* MnHfF6 (Fm-3m): r2SCAN+U principal EFG component Vzz at the Mn site 0.00 ×10²¹ V/m², principal EFG component Vzz at the Hf site -0.005 ×10²¹ V/m², electric field gradient asymmetry η at the hafnium nucleus 0.00, magnitude of e²qQ/h at the Hf site 0.444 MHz, maximum hafnium nuclear quadrupole resonance (NQR) frequency 0.095 MHz, principal EFG component Vzz at the F site 6.67 ×10²¹ V/m²
* Al₂AsSe₄ (P4/nnc): r2SCAN+rVV10 principal EFG component Vzz at the As site -18.4 ×10²¹ V/m², electric field gradient asymmetry η at the arsenic nucleus 0.00, magnitude of e²qQ/h at the As site 139 MHz, maximum arsenic nuclear quadrupole resonance (NQR) frequency 69.3 MHz, principal EFG component Vzz at the Se site -9.29 ×10²¹ V/m², electric field gradient asymmetry η at the selenium nucleus 0.96
* CoSeO3·H2O (P21/c): r2SCAN+U+rVV10 principal EFG component Vzz at the Co site 9.83 ×10²¹ V/m², electric field gradient asymmetry η at the cobalt nucleus 0.62, magnitude of e²qQ/h at the Co site 99.8 MHz, maximum cobalt nuclear quadrupole resonance (NQR) frequency 20.5 MHz, principal EFG component Vzz at the Se site -36.4 ×10²¹ V/m², electric field gradient asymmetry η at the selenium nucleus 0.06
* K₂InNpBr₆ (P2₁/c): r2SCAN+U principal EFG component Vzz at the K site 0.91 ×10²¹ V/m², electric field gradient asymmetry η at the potassium nucleus 0.97, magnitude of e²qQ/h at the K site 1.33 MHz, maximum potassium nuclear quadrupole resonance (NQR) frequency 0.762 MHz, principal EFG component Vzz at the In site -1.12 ×10²¹ V/m², electric field gradient asymmetry η at the indium nucleus 0.64
* brownmillerite-type Ca₂MnGaO₅ (Ima2): r2SCAN+U principal EFG component Vzz at the Ca site -1.85 ×10²¹ V/m², electric field gradient asymmetry η at the calcium nucleus 0.95, magnitude of e²qQ/h at the Ca site 1.83 MHz, maximum calcium nuclear quadrupole resonance (NQR) frequency 0.354 MHz, principal EFG component Vzz at the Mn site 1.17 ×10²¹ V/m², electric field gradient asymmetry η at the manganese nucleus 0.09
* La₂Ag₃Al (Fmmm): r²SCAN principal EFG component Vzz at the Al site 3.14 ×10²¹ V/m², electric field gradient asymmetry η at the aluminum nucleus 0.17, magnitude of e²qQ/h at the Al site 11.1 MHz, maximum aluminum nuclear quadrupole resonance (NQR) frequency 3.32 MHz
* C₁₅H₁₅ClN₂O₃ (P1̄): r2SCAN+rVV10 principal EFG component Vzz at the Cl site 34.6 ×10²¹ V/m², electric field gradient asymmetry η at the chlorine nucleus 0.18, magnitude of e²qQ/h at the Cl site 68.3 MHz, maximum chlorine nuclear quadrupole resonance (NQR) frequency 34.3 MHz
* YNiPt (Imma): r²SCAN principal EFG component Vzz at the Y site -1.06 ×10²¹ V/m², electric field gradient asymmetry η at the yttrium nucleus 0.70, principal EFG component Vzz at the Ni site -3.25 ×10²¹ V/m², electric field gradient asymmetry η at the nickel nucleus 0.69, magnitude of e²qQ/h at the Ni site 12.7 MHz, maximum nickel nuclear quadrupole resonance (NQR) frequency 6.86 MHz
* La₂Cu₆P₃ (P6̄2m): r²SCAN principal EFG component Vzz at the La site -0.92 ×10²¹ V/m², electric field gradient asymmetry η at the lanthanum nucleus 0.00, magnitude of e²qQ/h at the La site 4.58 MHz, maximum lanthanum nuclear quadrupole resonance (NQR) frequency 0.981 MHz, principal EFG component Vzz at the P site 2.97 ×10²¹ V/m², electric field gradient asymmetry η at the phosphorus nucleus 0.20
* Ca3In2Ga2 (C2/m): r²SCAN principal EFG component Vzz at the In site -12.2 ×10²¹ V/m², electric field gradient asymmetry η at the indium nucleus 0.88, magnitude of e²qQ/h at the In site 228 MHz, maximum indium nuclear quadrupole resonance (NQR) frequency 35.5 MHz, principal EFG component Vzz at the Ga site 5.20 ×10²¹ V/m², electric field gradient asymmetry η at the gallium nucleus 0.61
* Sc₃NiC₄ (Immm): r²SCAN principal EFG component Vzz at the Ni site -4.47 ×10²¹ V/m², electric field gradient asymmetry η at the nickel nucleus 0.43, magnitude of e²qQ/h at the Ni site 17.5 MHz, maximum nickel nuclear quadrupole resonance (NQR) frequency 9.02 MHz, principal EFG component Vzz at the C site -1.25 ×10²¹ V/m², electric field gradient asymmetry η at the carbon nucleus 0.38
* Ni₃RhSe₄ (P4̄3m): r²SCAN principal EFG component Vzz at the Ni site -0.65 ×10²¹ V/m², electric field gradient asymmetry η at the nickel nucleus 0.00, magnitude of e²qQ/h at the Ni site 2.55 MHz, maximum nickel nuclear quadrupole resonance (NQR) frequency 1.27 MHz, principal EFG component Vzz at the Rh site 0.00 ×10²¹ V/m², principal EFG component Vzz at the Se site 11.6 ×10²¹ V/m²
* TiH₂Te₂ (C2/m): r2SCAN+rVV10 principal EFG component Vzz at the Ti site -3.01 ×10²¹ V/m², electric field gradient asymmetry η at the titanium nucleus 0.00, magnitude of e²qQ/h at the Ti site 18.0 MHz, maximum titanium nuclear quadrupole resonance (NQR) frequency 3.86 MHz, principal EFG component Vzz at the H site 3.22 ×10²¹ V/m², electric field gradient asymmetry η at the hydrogen nucleus 0.00
* RbPo (Pbam): r2SCAN+rVV10 principal EFG component Vzz at the Rb site 3.39 ×10²¹ V/m², electric field gradient asymmetry η at the rubidium nucleus 0.86, magnitude of e²qQ/h at the Rb site 10.9 MHz, maximum rubidium nuclear quadrupole resonance (NQR) frequency 6.10 MHz, principal EFG component Vzz at the Po site 169 ×10²¹ V/m², electric field gradient asymmetry η at the polonium nucleus 0.13
* CdCr₂Se₃S (Imm2): r²SCAN principal EFG component Vzz at the S site 2.86 ×10²¹ V/m², electric field gradient asymmetry η at the sulfur nucleus 0.07, magnitude of e²qQ/h at the S site 4.80 MHz, maximum sulfur nuclear quadrupole resonance (NQR) frequency 2.40 MHz
* Ba₆AsS₂I₃ (C2/m): r2SCAN+rVV10 principal EFG component Vzz at the As site 2.15 ×10²¹ V/m², electric field gradient asymmetry η at the arsenic nucleus 0.06, magnitude of e²qQ/h at the As site 16.2 MHz, maximum arsenic nuclear quadrupole resonance (NQR) frequency 8.09 MHz, principal EFG component Vzz at the S site 0.73 ×10²¹ V/m², electric field gradient asymmetry η at the sulfur nucleus 0.02
* Rb₃Sc₂CrTe₆ (C2/m): r2SCAN+rVV10 principal EFG component Vzz at the Sc site 0.31 ×10²¹ V/m², electric field gradient asymmetry η at the scandium nucleus 0.21, magnitude of e²qQ/h at the Sc site 1.64 MHz, maximum scandium nuclear quadrupole resonance (NQR) frequency 0.351 MHz, principal EFG component Vzz at the Cr site -0.25 ×10²¹ V/m², electric field gradient asymmetry η at the chromium nucleus 0.92
* Ni₁₃As₂ (P1̄): r²SCAN principal EFG component Vzz at the As site -2.89 ×10²¹ V/m², electric field gradient asymmetry η at the arsenic nucleus 0.60, magnitude of e²qQ/h at the As site 21.7 MHz, maximum arsenic nuclear quadrupole resonance (NQR) frequency 11.5 MHz
* Y2CS (P63/mmc): r²SCAN principal EFG component Vzz at the Y site 0.35 ×10²¹ V/m², electric field gradient asymmetry η at the yttrium nucleus 0.00, principal EFG component Vzz at the C site 0.39 ×10²¹ V/m², electric field gradient asymmetry η at the carbon nucleus 0.00, principal EFG component Vzz at the S site 1.56 ×10²¹ V/m², electric field gradient asymmetry η at the sulfur nucleus 0.00
* BaPd₃Ag₂ (P6/mmm): r²SCAN principal EFG component Vzz at the Ba site 5.72 ×10²¹ V/m², electric field gradient asymmetry η at the barium nucleus 0.00, magnitude of e²qQ/h at the Ba site 32.6 MHz, maximum barium nuclear quadrupole resonance (NQR) frequency 16.3 MHz, principal EFG component Vzz at the Pd site -7.66 ×10²¹ V/m², electric field gradient asymmetry η at the palladium nucleus 0.52
* Sr₂CaGeO (P4/mmm): r²SCAN principal EFG component Vzz at the O site 1.51 ×10²¹ V/m², electric field gradient asymmetry η at the oxygen nucleus 0.00, magnitude of e²qQ/h at the O site 0.937 MHz, maximum oxygen nuclear quadrupole resonance (NQR) frequency 0.281 MHz
* K4CuNi3F12 (I4/mmm): r2SCAN+U principal EFG component Vzz at the K site -0.29 ×10²¹ V/m², electric field gradient asymmetry η at the potassium nucleus 0.63, magnitude of e²qQ/h at the K site 0.424 MHz, maximum potassium nuclear quadrupole resonance (NQR) frequency 0.225 MHz, principal EFG component Vzz at the Cu site -30.0 ×10²¹ V/m², electric field gradient asymmetry η at the copper nucleus 0.00
* Ca₂MgNiGa₆ (P3̄m1): r²SCAN principal EFG component Vzz at the Ca site -0.74 ×10²¹ V/m², electric field gradient asymmetry η at the calcium nucleus 0.00, magnitude of e²qQ/h at the Ca site 0.728 MHz, maximum calcium nuclear quadrupole resonance (NQR) frequency 0.156 MHz, principal EFG component Vzz at the Mg site -0.82 ×10²¹ V/m², electric field gradient asymmetry η at the magnesium nucleus 0.00
* GaAl (C2/m): r²SCAN principal EFG component Vzz at the Ga site -2.71 ×10²¹ V/m², electric field gradient asymmetry η at the gallium nucleus 0.17, magnitude of e²qQ/h at the Ga site 11.2 MHz, maximum gallium nuclear quadrupole resonance (NQR) frequency 5.62 MHz, principal EFG component Vzz at the Al site 0.64 ×10²¹ V/m², electric field gradient asymmetry η at the aluminum nucleus 0.39